| Formula | Symmetry | Case | Method | Remark | Result |
|---|---|---|---|---|---|
| beta-Si3N4 | P63/m | interstitial N, net spin 1 μB at charge -2 and 0 μB at charge -3, in a metastable form at charge -2 | HSE06 hybrid DFT | one charge is never the lowest (negative U); an unsure charge correction; from an extrapolated curve; such barriers missed their lab check, and real ones can be far lower | Marcus barrier for electron capture in charge state -2 2.12 eV; classical barrier to hole trapping by the defect in charge state -3, from configuration-coordinate curves 0.43 eV; ΔE_b for h⁺ capture (Marcus), initial charge state -3 0.33 eV |
| methyl-terminated OSG (SiCOH) with Me/Si ≈ 0.33 (Si₃₀C₁₀O₅₅H₃₀ cell) | - | reaction Si-O + HF → Si-F + H-O of one molecule with one Si-O bond, for cleavage of one 1.63 Å bond selected for a low transition-state energy, where the attacked Si has 4 O neighbors and the departing O has 2 Si neighbors, with an Si–O–Si angle of 127° | r2SCAN+rVV10 | this method missed its lab check on reaction energies; the glass is a bond-switching model | reaction energy ΔE referenced to the isolated molecule and the bare glass, negative if favorable -0.62 eV |
| m-HfO₂(1̄11) with 2.3 terminal and 2.3 bridging OH nm⁻², after Cl substitution of 1.5 OH nm⁻² | - | reaction OH(surface) + 1/2 Cl2(g) → Cl(surface) + 1/2 O2(g) + 1/2 H2(g), periodic surface cell, 1.31 nm² in area | HSE06//r2SCAN+rVV10 | not checked against measurements | mean ΔE_rxn from zero up to this coverage 1.16 eV |
| 4H-SiC | P63mc | C on Si's site next to Ti on Si's site, 4H polytype, charge 0, C1 symmetry, local vibrational mode: the highest of 5 found about its light atoms, mostly of atoms other than the defect's C, in a phonon gap | r2SCAN meta-GGA | its lab check passed, but had no case like this; the defect has a further local mode, which wasn't calculated | Δω_harm (¹²C→¹³C at defect C) -1.6 cm⁻¹; ¹²C→¹³C isotope shift of the harmonic frequency for one C atom 1.66 Å from the defect's C -8.0 cm⁻¹ |
| the aqueous cleavage of the B-O bond of B(OH)2-OSi(OH)3 (a cluster model of borosilicate glass) by acid hydrolysis with H3O⁺ | - | 3 further explicit waters, etchant at 1 mol/L, associative path | ωB97M-V/C-PCM//B3LYP-D4 | this method missed its lab check; probably too high, as the hydronium must stay beside the bond | relative Gibbs energy of the pre-reactive complex (25 °C, separated reactants as zero) 32.0 kJ/mol; free energy of the B–O bond-forming transition state TS1 relative to the isolated reactants at 25 °C 59.1 kJ/mol; Gibbs free energy of the first intermediate (adduct) relative to the separated reactants at 25 °C 58.7 kJ/mol; Gibbs free energy change from the separated reactants to the second intermediate, an adduct, at 25 °C 66.4 kJ/mol; ΔG(TS3, B–O cleavage + H transfer) vs. separated reactants at 25 °C 77.6 kJ/mol; Gibbs energy ΔG of the post-reactive complex relative to the reactants at infinite separation (25 °C) 40.6 kJ/mol |
| missing Si atom near the interface of SiO₂ with Si(001) (model 3) | - | 2.0 Å past interface 2 into silicon, position bonded to 4 Si, electron chemical potential at the Si VBM, atomic chemical potential from Si | HISS | one site in one model; not checked against measurements | formation energy for a defect charge of +1 3.98 eV |
| elementary step CH₂OH* + * → CHOH* + H* on Cu(111) | - | - | harmonic transition-state theory on r2SCAN+rVV10//rev-vdW-DF2 | the same calculation in rev-vdW-DF2 missed its lab check on barriers | base-10 logarithm of the forward reaction rate constant in s⁻¹ at 200 °C 4.6; base-10 logarithm of the forward reaction rate constant in s⁻¹ at 300 °C 6.1; base-10 logarithm of the forward reaction rate constant in s⁻¹ at 400 °C 7.1; log10 of the backward rate constant in site⁻¹ s⁻¹ at 300 °C and unit coverages 8.9 |
| CH2NH2 adsorbed on Si-terminated C54-TiSi2(111) | - | - | rev-vdW-DF2 | this method missed its lab check | reaction energy to form it from the gases CH₄, NH₃ and H₂ 0.67 eV |
| amorphous InGaZnO4 (cooled at 270 K/ps) | - | In atom (bonded to 6 O at 2.10 to 2.21 Å), defect-free, quenched sample 4 | r2SCAN meta-GGA | such values missed their lab check, which had only other elements; a learned potential made the glass | QCC C_Q for In-115 -147 MHz; η_Q 0.62 |
| initially bare anatase TiO2(101), after replacing 1.7 O per nm² by S | - | reaction O(surface) + 1/2 S2(g) → S(surface) + 1/2 O2(g), periodic surface cell, 1.16 nm² in area | HSE06//r2SCAN+rVV10 | not checked against measurements | mean ΔE_rxn from zero up to this coverage 1.90 eV |
| adsorbed SiH₂ on Pt(111) | - | - | rev-vdW-DF2 | - | sum of net atomic Bader charges over the adsorbate 1.03 e; adsorption-induced work function change at a coverage of one adsorbate per 1.29 nm² -0.23 eV; highest unscaled harmonic adsorbate frequency ω_max 2107 cm⁻¹ |
| rs-MgO | - | (111) film clamped to the lattice of VN, space group R-3m, pseudocubic axes a ≤ b ≤ c, single domain at 0 K and fixed strain | GGA-PBEsol | not checked against measurements; r2SCAN+rVV10 misses the rise in permittivity seen in real (Be,Mg)O films | isotropic average of the static dielectric tensor 8.74; out-of-plane ε(0) 8.79; static relative permittivity along the a axis 8.74; static κ along the b axis 8.74; static relative permittivity along the c axis 8.74 |
| clean Co(0001) | - | ordered monolayer of the sulfonic acid C4H10O3S (R-SO3H → RSO3* + ½ H2, R = butyl), grafting density 3.17 molecules/nm², 1 per simulation cell | BEEF-vdW on rev-vdW-DF2 geometries | not checked against measurements; uncertain by about 0.2 μB | spin moment change Δm_s of the FM slab on coating 0.0 μB per molecule |
| O vacancy with added 2 F near the interface of HfO2/SiO2 on Si0.75Ge0.25(001) strained to Si | - | on the amorphous SiO₂ side, 0.1 Å from interface 1 between SiO₂ and the top (001) face of Si₀.₇₅Ge₀.₂₅ | r2SCAN meta-GGA | one site in one model; not checked against measurements | binding energy of 2 F relative to free atoms (positive = bound), in charge state 0 before and after 9.78 eV; binding energy (positive if bound) relative to 2 free F atoms (Fermi level at the VBM of Si0.75Ge0.25) 9.78 eV; binding energy (positive if bound) relative to 2 free F atoms (Fermi level at mid-gap of Si0.75Ge0.25) 9.78 eV; binding energy (positive if bound) relative to 2 free F atoms (Fermi level at the CBM of Si0.75Ge0.25) 9.78 eV |
| neutral complex [Zn(SO₃)(H₂O)₅] in water | - | octahedral, singlet, ligand bound by 1 O; ligand, in any protonation state: sulfite | B3LYP-D4/C-PCM with no outer waters | - | oxygen–hydrogen bond length for the most positive hydrogen 0.971 angstrom; E_ZPE 350.3 kJ/mol; CN(Zn) 6 |
| one CO molecule on free-standing monolayer h-BN with a four-atom hole (one N and its three neighbours) whose 6 rim atoms are replaced by O | - | - | transition-state theory on r2SCAN+rVV10 | not checked against measurements; rough, by a factor of ten or more; no tunnelling | base-10 logarithm of the membrane-crossing rate per opening in s⁻¹ from the gas phase at 1 bar and 25 °C -6.0; log10(A/s⁻¹) for barrier crossing through the sheet, per pore, from the gas at 1 bar and 25 °C 3.7; base-10 logarithm of the membrane-crossing rate per opening in s⁻¹ from the gas phase at 1 bar and 400 °C 0.0; log10(A/s⁻¹) for barrier crossing through the sheet, per pore, from the gas at 1 bar and 400 °C 4.3 |
| reaction CH4* → CH3* + H* on Al/Ni-terminated NiAl(110) precovered with 5.3 CH3 per nm² | - | slab area 0.94 × 10⁻¹⁴ cm² per cell | rev-vdW-DF2 | this method missed its lab check on clean surfaces' barriers | reaction barrier measured from the adsorbed reactant 1.45 eV; reverse activation energy relative to the separately adsorbed products 0.91 eV; apparent activation energy relative to the gas-phase reactant 1.29 eV; change in transition-state energy from the clean surface, with both energies relative to the gas 0.04 eV |
| amorphous indium gallium zinc oxide with an atomic ratio of In:Ga:Zn = 3:1:2 | - | In atom (neighbours O at 2.08, 2.10, 2.17, 2.17 and 2.25 Å; nearest metal In at 2.98 Å; 2.09 Å from the defect) at an O vacancy (charge +1; the missing O was bonded to 2 In and 1 Ga; nearest metals In at 1.9 Å, In at 2.1 Å, Ga at 2.3 Å, In at 3.3 Å and In at 3.7 Å) | LAK on r2SCAN geometries | not checked against measurements; a learned potential made the glass; it may ionize in a larger cell; the isotropic part lacks core polarization; this form is never the stable one in HSE06 | a_iso(¹¹⁵In) 952 MHz; ¹¹⁵In hyperfine interaction along the principal axis of weakest coupling 899 MHz; ¹¹⁵In A-tensor principal value (middle by absolute value) 901 MHz; ¹¹⁵In hyperfine interaction along the principal axis of strongest coupling 1055 MHz |
| addition MoO₂Br₂(g) + H₂(g) → MoH(O)(OH)Br₂(g) | - | - | transition-state theory with Eckart tunneling on ωB97M-V//ωB97X-D3(BJ) | not checked against measurements; may be far slower at low pressure | decadic logarithm of the reaction rate constant in cm³ per molecule per second at 100 °C in the high-pressure limit -35.4; decadic logarithm of the reaction rate constant in cm³ per molecule per second at 200 °C in the high-pressure limit -30.8; decadic logarithm of the reaction rate constant in cm³ per molecule per second at 300 °C in the high-pressure limit -27.6; decadic logarithm of the reaction rate constant in cm³ per molecule per second at 400 °C in the high-pressure limit -25.2 |
| clean TiN (100) facet | - | reaction MoO2Br2 → MoO2Br* + Br* at a full inhibitor layer of butanethiol (bound by BuSH → C4H9S* + ½ H2; 5.6 per nm²), 1.78 nm² of surface per supercell | optB88-vdW//r2SCAN+rVV10 | not checked against measurements; other bonds change too; the inhibitors move aside, over an unknown barrier; the reference layer relaxed to a lower form | E(adsorbed products) − E(separated reactants) -1.03 eV |
| Aurivillius-phase strontium bismuth tantalate | Cmc2₁ | point defect K_{Bi} | DD-RSH-CAM | the carriers may be the host's own; a charge may not be stable | transition level (4+/3+) above E_v 0.31 eV; transition level (4+/3+) below E_c 4.16 eV; triple donor level (3+/2+) above E_v 0.95 eV; triple donor level (3+/2+) below E_c 3.53 eV |
| SiMe3(NH2) adsorbed on hydroxylated α-Al2O3(0001), with 15.3 bridging OH per nm² | - | molecularly adsorbed at 0.73 per nm² | HSE06-D3//r2SCAN+rVV10 | not checked against measurements | adsorption energy, defined as E(adsorbate/surface) − E(surface) − E(free adsorbate) -0.79 eV |
| amorphous indium-zinc oxide (1:1 In:Zn) | - | O atom (bonded to 2 In and 2 Zn; 3.18 Å from the defect) at an O vacancy holding two H (charge +2; as one H on metal and a hydroxyl; the missing O was bonded to 2 In and 1 Zn; nearest metals Zn at 1.9 Å, In at 2.0 Å, In at 2.3 Å, In at 3.2 Å and In at 3.4 Å) | r2SCAN meta-GGA | not checked against measurements; a learned potential made the glass; without the cell's charged background, about 0.2 eV higher per unit of positive charge; with the core hole its sign may differ | initial-state chemical shift of the O 1s binding energy from its mean in the defect-free film 0.24 eV; initial-state O 1s core-level binding energy shift relative to the same atom in the defect-free structure 0.10 eV |
| freestanding (101)-oriented tetragonal ZrO₂ (P42/nmc) thin film with a thickness of 6 cation layers | - | indexed on a 3.6 × 3.6 × 5.2 Å cell, bare, doped with 1 Ti for Zr per 45 Å² cell, dopants in the outermost cation layer | r2SCAN+rVV10 | not checked against measurements | mean effective coordination number (ECoN) of Ti 3.3; avg. bond length (Ti) 1.843 angstrom; average atoms-in-molecules (AIM) charge on titanium 2.26 e; mean bond-vector change far from the dopant atoms 0.01 angstrom |
| (101̄4) NiCl₂ with one additional NiCl₂ unit | - | reaction Ni* + PEt3(g) → Ni(PEt3)* at the added Ni atom (originally bonded to 4 Cl), periodic surface cell, 1.44 nm² in area | r2SCAN+rVV10 | not checked against measurements; another spin state is close in energy | ΔE_rxn for the ligand-uptake step -2.59 eV |
| zinc-blende GaP | F-43m | W on Ga's site, charge +1, 2 unpaired electrons, no free-carrier scattering, 1e20 defects/cm³ | HSE06 (partly with r2SCAN force constants) + T-matrix and Boltzmann transport | the same calculation in r2SCAN missed its lab check on dopants that give free carriers; the defect's scattering is probably a little low; leaves out scattering by the defect's spin or reorientation; from a small supercell, whose images affect the defect strongly | average defect scattering rate of 0.5 THz phonons from the force-constant difference alone 0.0050 ns⁻¹; average defect scattering rate of 1 THz phonons from the force-constant difference alone 0.095 ns⁻¹; average defect scattering rate of 1.5 THz phonons from the force-constant difference alone 0.63 ns⁻¹; average defect scattering rate of 2 THz phonons from the force-constant difference alone 2.8 ns⁻¹; average defect scattering rate of 3 THz phonons from the force-constant difference alone 23 ns⁻¹ |
| hydroxylated w-ZnO(0001) with a bridging OH coverage of 5.6 nm⁻² | - | Si atom (in Cl3Si; bonded to 3 Cl, and to O of the surface) of reacted SiCl4 (split into Cl3Si (on O) and Cl (on Zn)), surface coverage 0.92 nm⁻² | r2SCAN ΔSCF on r2SCAN+rVV10 geometries | not checked against measurements; the slab has an unscreened polarization field; other products may be lower | Si 2p3/2 binding energy shift relative to Si bonded to 4 Cl in gas-phase SiCl₄ -3.72 eV; ΔBE_initial(Si 2p3/2) vs. Si bonded to 4 Cl in SiCl₄(g) -2.67 eV; final-state contribution to the Si 2p3/2 core-level shift relative to Si bonded to 4 Cl in gas-phase SiCl₄ -1.05 eV |
| NbAs | I41md | free-standing 0.59 nm thick (001) film, 4 atomic layers, unlike faces with the top one Nb-terminated, with 8.3 O atoms/nm² adsorbed in an ordered layer on the top face, 300 K, current along the more conductive in-plane <100> axis | RPBE on rescaled r2SCAN geometries | not checked against measurements | ballistic electrical conductance per unit width with a rigid -0.2 eV shift of the Fermi level 3.09 G₀/nm; ballistic electrical conductance per unit width with a rigid -0.1 eV shift of the Fermi level 3.62 G₀/nm; ballistic electrical conductance per unit width with a rigid +0.1 eV shift of the Fermi level 3.90 G₀/nm; ballistic electrical conductance per unit width with a rigid +0.2 eV shift of the Fermi level 3.99 G₀/nm |
| near-interface oxygen vacancy in a-ZrO₂/a-SiO₂ | - | z = 5.6 Å into a-ZrO₂ (z = 0 at interface 1), bonding neighbors: 3 Zr | r2SCAN meta-GGA | one site in one model; a lower structure may be missing; the same calculation in HSE06 missed its lab check | effective Hubbard correlation energy U of the defect at charge +1 0.49 eV |
| cyclo[C(CHCH₂)CHCHCHCH]* + * → cyclo[C(CHCH)CHCHCHCH]* + H* over Ir(211) | - | - | harmonic transition-state theory on RPBE//rev-vdW-DF2 | - | base-10 logarithm of the forward reaction rate constant in s⁻¹ at 200 °C 5.0; base-10 logarithm of the forward reaction rate constant in s⁻¹ at 300 °C 6.4; base-10 logarithm of the forward reaction rate constant in s⁻¹ at 400 °C 7.4; log10 of the backward rate constant in site⁻¹ s⁻¹ at 300 °C and unit coverages 8.1 |
| the gas-phase reaction Al(EtCp)(CH3)2 → Al(cyclo[C(CH2CH2)CHCHCHCH])(CH3) + CH4 | - | - | transition-state theory on PBE0-D3(BJ) with Lindemann falloff | the same calculation in ωB97M-V missed its lab check on main-group rates | log10 of the first-order rate constant in s⁻¹ at 300 °C under 100 Pa of N₂ -5.5 |
| tetragonal diplatinum silicide | - | - | TASK | not checked against measurements | resistivity–mean free path product for transport along a, constant-λ approximation 16.5 ×10⁻¹⁶ Ω m²; product of bulk resistivity and electron mean free path for current along c, with constant mean free path 6.41 ×10⁻¹⁶ Ω m²; direction-averaged ρ₀λ product (constant mean free path approximation) 10.8 ×10⁻¹⁶ Ω m² |